| formula | space group | case | functional | mean bond length at the Ba site for 3-fold coordination [Å] | mean bond length at the Ca site for 3-fold coordination [Å] |
|---|---|---|---|---|---|
| monoclinic ordered Ba0.5Ca0.5ZnBiH | #6 | 1:1 superlattice | HSE06 | 2.762 | 2.530 |